Task: estimate the optB86b-vdW result for SnSSe(Se-Sn-S)/SnS$_{2}$ on sliding AbC AbC → AbC BcA, SnSSe on top and its atoms listed from the bottom (sites lettered from the bottom, anions in capitals, strained to a common lattice) (remark: not checked against measurements).
Answer: a-axis lattice constant 3.709 Å, change in the potential step ΔV = V(vacuum above) − V(vacuum below) -76.0 mV and out-of-plane 2D switchable polarisation (magnitude of ΔP$_{z}$/2) 0.336 pC/m

Q: What does GGA-PBEsol give for the band of the O-C stretch of CH3 bonded to O (2 modes per cell) at the reacting site after the step O-H* + SiPh(OMe)3 → O-SiPh(OMe)2* + MeOH on hydroxylated α-Al2O3(0001), with 15.3 bridging OH per nm² (1.4 nm² cell) (remark: not checked against measurements; the product may have lower forms)?
A: The I$_{IR}$ per cell (E ⊥ surface) is 63 km/mol.

Task: estimate the DD-r²SCAN result for the H-vacancy pair (H$_{\mathrm{i}}$–V$_{\mathrm{N}}$) in β-Si$_{3}$N$_{4}$ (space group P6$_{3}$/m) (on the N site with 3 Si neighbours at a mean 1.73 Å, net spin 0 μB at charge 0 and 1 μB at charge -1, in a metastable form at charge -1) (remark: one charge is never the lowest (negative U); such values missed their lab check).
Answer: emission FWHM at 0 K for electron capture in charge state 0 0.53 eV and FWHM at 0 K of the luminescence from hole capture by a centre of charge -1 0.56 eV

Q: What does r²SCAN on r²SCAN+rVV10 geometries give for a surface O atom (bonded to Zn and Ga, and to Sn of the adsorbate; 0.5 Å below the adsorbate-free surface's top heavy atom) beside the adsorbed product of the step O-Sn(iPr)(NMe2)2* + H2O → O-Sn(iPr)(NMe2)(OH)* + HNMe2 (earlier: Sn(iPr)(NMe2)3 binds at O-H and loses NMe2 as HNMe2) on a-InGaZnO$_{4}$ (6.9 OH/nm²) (coverage 0.86 per nm²) (remark: one small patch, and a learned potential made the glass; the surface is metastable, as it has a lower form; the product may have lower forms)?
A: The atoms-in-molecules (AIM) charge on O in the ground state is -1.27 e and the Bader charge of O with the core hole (hole charge included) is -0.79 e.

Task: estimate the harmonic transition-state theory on rev-vdW-DF2 result for F atom transfer from adsorbed AlFI$_{2}$ to the Al-terminated NiAl(100) surface, leaving AlI$_{2}$* (remark: this method missed its lab check on barriers).
Answer: base-10 logarithm of the forward reaction rate constant in s⁻¹ at 200 °C 7.8, base-10 logarithm of the forward reaction rate constant in s⁻¹ at 300 °C 8.6, base-10 logarithm of the forward reaction rate constant in s⁻¹ at 400 °C 9.2 and log10 of the reactive sticking coefficient at 300 °C 0.0

Task: estimate the r²SCAN on HSE06 geometries result for the Zr-Ta pair (Zr$_{\mathrm{Hf}}$–Ta$_{\mathrm{Hf}}$) in monoclinic HfO$_{2}$ (charge -1, spin 1, about C1 symmetry, nucleus: Ta with 7 O at 2.10 to 2.26 Å, part of the defect and with the most spin).
Answer: N↑ − N↓ in the atom's Voronoi cell 1.169 electrons

Q: What does transition-state theory on PBEsol give for a lone Fe adatom on the dehydroxylated, siloxane-reconstructed α-quartz SiO$_{2}$(0001) surface (remark: the same calculation in r2SCAN+rVV10 missed its lab check on barriers; the prefactor is assumed, and may be tenfold off)?
A: The hopping rate per path in the second easiest direction at 25 °C is 6.5e+10 s⁻¹ and the hopping rate per path in the second easiest direction at 100 °C is 2e+11 s⁻¹.

Q: What does RPBE give for diffusion of Sn along the (10$\bar{1}$1)[1$\bar{2}$10] symmetric tilt GB in hcp Ru (remark: the same calculation in r2SCAN missed its lab check)?
A: The E$_{m}$ of the substitutional Sn–Ru vacancy pair along [1$\bar{2}$10] is 2.05 eV and the E$_{m}$ of the substitutional Sn–Ru vacancy pair along [10$\bar{1}$$\bar{2}$] is 2.71 eV.

Task: estimate the LDA on r²SCAN+rVV10 geometries result for a freestanding (001)-oriented tetragonal Hf$_{0.5}$Zr$_{0.5}$O$_{2}$ (P42/nmc) thin film with a thickness of 6 cation layers (indexed on a 3.6 × 3.6 × 5.2 Å cell, Hf and Zr in alternate planes, with 2 H2O taken up on each face per 26 Å² cell) (remark: the same calculation in r2SCAN+rVV10 missed its lab check; the bare film is only metastable; it may have no barrier to the lower form; only metastable).
Answer: integral adsorption energy per H$_{2}$O, starting from the uncovered film (negative for exothermic uptake) -1.720 eV

Q: What does PBE0-D3(BJ)//ωB97X-D3(BJ) give for the gas-phase ligand exchange YCp3 + AlCl3 → YCp2Cl + AlCpCl2 (remark: not checked against measurements)?
A: The molar reaction enthalpy Δ$_{r}$H at T = 298 K is -4.8 kJ/mol.

Task: estimate the rev-vdW-DF2//r²SCAN+rVV10 result for the reaction N(g) → N(surface) on CoSi$_{2}$(111) with Si–Co–Si trilayer termination and 3.6 N atoms nm⁻² adsorbed on the initially clean surface (1.10 nm² cell) (remark: not checked against measurements; a rebuilt layer, which a real surface needn't reach; this coverage is unstable against its neighbours, or a lower structure was missed).
Answer: mean reaction energy between zero coverage and this coverage -5.45 eV

Task: estimate the HSE06 result for vanadium at the Ti position in cubic SrTiO$_{3}$ (space group Pm$\bar{3}$m) (remark: this charge state isn't settled).
Answer: nearest-neighbour distance d$_{NN}$ of V (neighbour: O), charge -3 1.97 Å and Δr(V) from the lattice site, q = -3 0.01 Å

Q: What does DD-PBE0 on HSE06 geometries give for the N-Al pair (N$_{\mathrm{O}}$–Al$_{\mathrm{La}}$) in A-La$_{2}$O$_{3}$ (charge +2, spin 1/2, on the O site with 4 La at a mean 2.39 Å, about C1 symmetry, nucleus: La with 6 O at 2.31 to 2.70 Å and 1 N at 2.65 Å, 2.65 Å from the atom with the most spin)?
A: The N↑ − N↓ in the atom's Voronoi cell is 0.003 electrons.

Q: What does r²SCAN give for diffusion of the Si self-interstitial along the coincidence interface of tetragonal MoSi2(110) with Ti(0001) (matched at 4:9 surface cells, rotated by 0.1°, Ti strained by 2.8% and 2.5%) (remark: this method missed its lab check; an idealized interface; metastable, as the host can rebuild around the defect; the defect probably lies lower away from the interface)?
A: The migration barrier in the easiest direction minus the bulk's, plus the segregation energy is -3.75 eV.

Q: What does LAK ΔSCF on r²SCAN geometries give for a Ga atom (with a share of the trapped electrons; neighbours O at 1.89, 1.90 and 1.91 Å; nearest metal In at 2.66 Å; 1.63 Å from the defect) at an O vacancy holding one H (charge -1; as H on metal; the missing O was bonded to 1 In, 1 Ga and 2 Zn; nearest metals In at 1.6 Å, Ga at 1.6 Å, Zn at 2.5 Å, Ga at 2.9 Å and Zn at 2.9 Å) in In-Ga-Zn oxide (amorphous, 1:1:2 metal atomic ratio) (remark: not checked against measurements; a learned potential made the glass; metals trap two of the electrons, and in HSE06 such forms are almost never as stable as charge +1; without the cell's charged background, about 0.2 eV higher per unit of positive charge)?
A: The Ga 2p XPS binding energy shift vs. the mean over Ga atoms in the defect-free film is -0.62 eV.

Q: What does r²SCAN give for a Zn atom (neighbours O at 1.99, 2.00, 2.04, 2.10 and 2.29 Å; nearest metal Zn at 2.57 Å) in a-InZnO (In:Zn = 1:2) (defect-free, quenched sample 6) (remark: not checked against measurements; a learned potential made the glass)?
A: The initial-state ΔBE(Zn 1s) vs. the Zn mean in the defect-free film is -0.04 eV.

Q: What does G0W0@ωB97X-D3(BJ)//ωB97X-D3(BJ) give for gaseous Si(OSiH3) (name: (siloxo)silicon) (remark: not checked against measurements)?
A: The binding energy of occupied level 13 counted down from the HOMO, degenerate levels counted once is 31.2 eV.

Q: What does HSE06 give for a zinc divacancy (V$_{\mathrm{Zn}}$–V$_{\mathrm{Zn}}$) in ZnSe (in its lowest form at each charge) (remark: the pair may not be bound; not checked against measurements)?
A: The trace of the relaxation volume tensor for q = -3, E$_{F}$ at the VBM is -18.1 Å3, the relaxation volume for q = -3, E$_{F}$ at the CBM is -52.8 Å3, the minimum dE_f/dε over defect orientations for biaxial tensile strain in the (001) plane, q = -3, E$_{F}$ at the VBM is 54 meV/%, the max. slope of formation energy vs. (001) biaxial tensile strain across orientational variants of the defect, q = -3, E$_{F}$ = VBM is 71 meV/%, the strain derivative of the defect formation energy for uniaxial stress along [110] (tensile strain positive), charge state -3, E$_{F}$ at the VBM, minimum over defect orientations is 18 meV/% and the upper limit over orientations of the formation energy vs. tensile strain slope, uniaxial stress along [110], charge -3, Fermi energy at the valence band edge is 53 meV/%.

Task: estimate the HSE06 result for N-vacancy defect near the interface between Si$_{3}$N$_{4}$ and GaN(1$\bar{1}$00) (1.3 Å into the amorphous Si3N4 from interface 2, at a site bonded to 3 Si) (remark: one site in one model; the defect moves or rebonds away from this site; not converged with the cell's size; this method missed its lab check).
Answer: energy of the +3/+1 transition level relative to the valence-band edge of GaN 1.91 eV, energy from the +3/+1 defect transition level up to the GaN CBM 1.30 eV, thermodynamic transition level ε(+3/+1) relative to the valence band maximum of amorphous Si$_{3}$N$_{4}$ 0.91 eV and E$_{C}$ − E$_{t}$ (+3/+1, a-Si$_{3}$N$_{4}$) 3.53 eV

Task: estimate the r²SCAN+rVV10 result for a shorted metal/ferroelectric/metal capacitor with P4mm PbTiO$_{3}$ (001) on SrO-ended SrRuO$_{3}$(001) (bottom) and under SrO-ended SrVO$_{3}$(001) (top) (17 cation planes thick, ending in TiO2, cubic perovskite SrRuO3 and cubic perovskite SrVO3 strained to fit the film, abrupt single-domain model, polarized away from the top interface, planes counted from the interface that the polarization points away from) (remark: not checked against measurements).
Answer: LDOS at E$_{F}$ (cation plane 7) 3.3e-07 per eV per cation, LDOS at E$_{F}$ (cation plane 8) 3.1e-06 per eV per cation, LDOS at E$_{F}$ (cation plane 9) 4e-06 per eV per cation, LDOS at E$_{F}$ (cation plane 10) 2.6e-05 per eV per cation, LDOS at E$_{F}$ (cation plane 11) 0.00020 per eV per cation and LDOS at E$_{F}$ (cation plane 12) 0.00024 per eV per cation

Q: What does r²SCAN+rVV10 give for Re ad-cluster of 5 atoms on a freestanding MoS$_{2}$ sheet one layer thick, lacking one in 16 of its top S atoms (lowest form found, unreacted with the surface) (remark: this method missed its lab check; rests on an intact structure that is metastable against reacting with the surface)?
A: The E/atom above the bulk metal is 2.82 eV and the mean adsorption energy per atom relative to free atoms (positive = exothermic) is 5.14 eV.

Q: What does HISS give for interstitial O atom in the vicinity of the SiO$_{2}$/Si$_{3}$N$_{4}$ interface (5.8 Å into the amorphous SiO2 from interface 1, bonded to 1 O + 1 Si at charge 0, bonded to 2 Si at charge -2, Fermi level at the VBM of amorphous Si3N4, against O2 molecules) (remark: one site in one model; its depth differs with its charge; not checked against measurements)?
A: The E$_{form}$(q = -1) is 3.43 eV.

Task: estimate the binary-encounter-Bethe (BEB) theory on Hartree-Fock orbitals with an ωB97M-V threshold result for gaseous SiMe2I (name: iododimethylsilicon) (remark: this method missed its lab check).
Answer: peak electron-impact total ionization cross section (TICS) 14.5 Å²

Q: What does rev-vdW-DF2 give for an ordered monolayer of the carboxylic acid C7HF5O2 (R-COOH → RCOO* + ½ H2, R = pentafluorophenyl) on (110) face of bare tungsten (4.04 molecules per nm², 2 per cell)?
A: The mean molecule–substrate bond count is 2 per molecule and the mean bond length between adsorbate O and surface W is 2.07 Å.